First-principles data

formula & space group & system & method & remark & result \\
\hline
(110) Ti$_5$WMn$_4$ surface & P4/mmm, No. 123 & 4.2 Å thick & r2SCAN & doubtful & net magnetization 0.5 Bohr magnetons per atom \\
Cd$_2$InAl$_3$O$_8$ & Cm, No. 8 & - & HSE06 & - & calculated widest band gap in the vicinity of the Fermi level 2.814 eV; calculated E$_{gap}$ (HOMO-LUMO) 2.814 eV \\
CaCu$_2$In & Pmma, No. 51 & neutral In monovacancy ($\mathrm{V_{In}}$), calculated in a cell of 32 atoms & PBEsol & - & D(E) averaged from about 0.4 eV below to about 0.4 eV above E$_F$ 0.444 states/eV per atom \\
Hf$_3$Co$_2$Si$_2$Ge & Cmc2$_1$, No. 36 & - & PBEsol & - & atomic volume 15 Å3/atom \\
Co$_6$Ge$_2$Si & P$\bar{6}$2m, No. 189 & - & PBEsol+DMFT & - & maximum PM-phase persistent d-shell moment 0.510 μ_B; highest instantaneous on-site magnetic moment of the d electrons 1.475 μ_B; quasiparticle mass renormalisation 1.832 \\
V$_2$Sn$_3$Te$_{10}$ & C2/m, No. 12 & - & LDA & doubtful: the smearing may have much effect on the result & net magnetization 0.0 Bohr magnetons per atom \\
(010) Ta$_3$Mo surface & P2$_1$/m, No. 11 & 6.9 Å thick & r2SCAN+D3(BJ)+SOC & doubtful: it includes the strain energy of another functional's geometry & surface energy 3.2 J/m^2 \\
(100) CaY$_2$As$_2$ surface & P4/mbm, No. 127 & 3.9 Å thick & r2SCAN & - & average nearest-neighbor distance 2.830 Å; z$_{max}$ − z$_{min}$ of the slab's atomic positions 2.700 Å; shortest nearest-neighbor distance 2.823 Å \\